Computed values

SevenNet-0 (machine-learned potential) run on La2CoRh3Pt6 (C2/m) (remark: not the ground state) finished: bulk modulus = 162 GPa
hybrid DFT (HSE06) run on stannite Cu2HgSnSe4, magnesium replacing copper (MgCu), 1 in 8 finished: theoretical widest gap near the Fermi level = 0.260 eV, theoretical gap between filled and empty levels = 0.000 eV; vs observed: undoped Cu2HgSnSe4 (tetragonal, I-42m): band gap 0.17 eV
r2SCAN-L run on Hf2Ta2V3C7 (No. 160), nitrogen replacing carbon (N_{C}) (site 5 of 7), 14.3% N finished: density of states within about 0.4 eV of the Fermi level = 0.390 states/eV per atom
DFT-PBEsol run on SrZrPd2 (110) surface (No. 123), 4.8 Å film finished: work function = 2.9 eV